With HSEsol, we obtain for Si₂Sb₂Te₃S₃ in P1 a median optical transition energy of 3.243 eV.